Computed values

formula  case  theory  remark  grafting density giving the lowest per-molecule energy (of 3.58, 4.09 and 4.77) [molecules/nm²]
(110) face of bare molybdenum  ordered monolayer of the phosphonic acid C11H25O3P (R-PO(OH)2 → RPO3H* + ½ H2, R = undecyl)  BEEF-vdW on rev-vdW-DF2 geometries  this kind of calculation missed its lab check  4.77